DFT results

BaSn$_2$ (space group P6/mmm) | rev-vdW-DF2 | density of states within about 0.2 eV of the Fermi energy: 0.515 states/eV per atom
Ti$_6$MoCu (space group Pmmm) | rev-vdW-DF2 | density of states within about 0.2 eV of the Fermi energy: 1.307 states/eV per atom
TaWTiS$_6$ (space group Cm) | rev-vdW-DF2 | density of states within about 0.2 eV of the Fermi energy: 0.409 states/eV per atom
SrCaN4 (space group C2), at 6 GPa | M11-L | density of states within about 0.2 eV of the Fermi energy: 0.432 states/eV per atom
Hg2InGa4 (space group C2/m) | vdW-DF3-opt1 | density of states within about 0.2 eV of the Fermi energy: 0.408 states/eV per atom
MoCo$_3$Si$_5$ (space group P3m1), with the lattice vectors of MoPt$_3$Si$_5$ | PBEsol (remark: doubtful: a control may not isolate what it is meant to, or may not be quite as described) | density of states within about 0.2 eV of the Fermi energy: 0.434 states/eV per atom | C$_{11}$: 137.3 GPa | C$_{12}$: -5.82 GPa | C$_{13}$: -112.8 GPa | C$_{33}$: -275.7 GPa | C$_{44}$: 17.25 GPa
AgCeCu$_2$ (space group P6$_3$/mmc) | MS1 (remark: doubtful: the average over energy may be far from the value at the Fermi level itself, and can even change the other way) | density of states within about 0.2 eV of the Fermi energy: 1.738 states/eV per atom
Rh$_4$Co$_5$Ni (space group P$\bar{6}$m2), +3% uniaxial deformation along [11$\bar{2}$0], cell otherwise fixed | PBEsol | density of states within about 0.2 eV of the Fermi energy: 1.331 states/eV per atom | spin polarization near the Fermi level: -11.47 % | largest on-site spin moment: 1.771 μB | applied uniaxial stress (σ > 0 for tension): 11.18 GPa